Calculated properties

With DFT (LDA), we obtain for neutral Hf(Nb) (site 1 of 2) in VNb₂HfN₄ (space group P3m1, No. 156) (supercell size: 32 atoms) a near-Fermi-level density of states (DOS, window half-width ≈ 0.4 eV) of 0.349 states/eV per atom.

Calculations on Ge(Al) in AlCoY₂ (space group P4/mmm, No. 123) (site fraction 1/8) with DFT (r2SCAN) yield a near-Fermi-level density of states (DOS, window half-width ≈ 0.4 eV) of 0.456 states/eV per atom, a DOS spin polarization near E_F of 17.72 %, a total spin moment m_s of the cell of 6.885 Bohr magnetons and a largest local spin magnetic moment μ_spin of 1.589 Bohr magnetons.

With OFR2, we obtain for GaIrZr₄ (space group P4/mcc, No. 124) a near-Fermi-level density of states (DOS, window half-width ≈ 0.4 eV) of 1.206 states/eV per atom.

Calculations on neutral V(C) (site 1 of 3) in NbHf₄C₅ (space group C2/m, No. 12) (supercell size: 30 atoms) with TM yield a near-Fermi-level density of states (DOS, window half-width ≈ 0.4 eV) of 0.225 states/eV per atom.

Calculations on a neutral S-on-Ni antisite (site 1 of 2) in Ni2GaS3 (space group Cc) (36-atom cell) with hybrid DFT (HSE06) yield a near-Fermi-level density of states (DOS, window half-width ≈ 0.4 eV) of 0.394 states/eV per atom.

Calculations on Mo₈WNb₂ (space group C2/m, No. 12) with DFT (r2SCAN) yield a near-Fermi-level density of states (DOS, window half-width ≈ 0.4 eV) of 0.497 states/eV per atom.

Calculations on rhombohedral Ni₃C with vdW-DF-C09 yield a near-Fermi-level density of states (DOS, window half-width ≈ 0.4 eV) of 0.629 states/eV per atom.

With HISS, we obtain for Si substituting for Ge (site 2 of 2) in SrGe3 (space group I4/mmm) (1 in 24) a near-Fermi-level density of states (DOS, window half-width ≈ 0.4 eV) of 0.305 states/eV per atom.